We ran HSE on SrLaN (P4/nmm) and found that its calculated bandgap energy is 0.00 eV.

We ran GGA-PBEsol on Cu<sub>2</sub>ZnCl<sub>4</sub> (No. 121) and found that its calculated bandgap energy is 1.31 eV.

When ScAg<sub>2</sub>InS<sub>4</sub> (No. 10) is calculated with PBE0, the calculated bandgap energy is 2.63 eV.

We ran HSE12s on CoIn2 (Fddd) and found that its calculated bandgap energy is 0.00 eV.